Simulation summary

Q: What does r²SCAN give for O interstitial near the m-ZrO2(001)/a-SiO2 interface (3.6 Å into the monoclinic ZrO2 from interface 1, bonded to 1 O + 3 Zr at charge +2, bonded to 3 Zr at charge -2) (remark: one site in one model; a metastable level in HSE06; the defect moves or rebonds away from this site; its depth differs with its charge; the same calculation in HSE06 missed its lab check)?
A: The ε(+1/0) − E_VBM (monoclinic ZrO2) is 0.46 eV and the ε(0/-1) − E_VBM (monoclinic ZrO2) is 1.79 eV.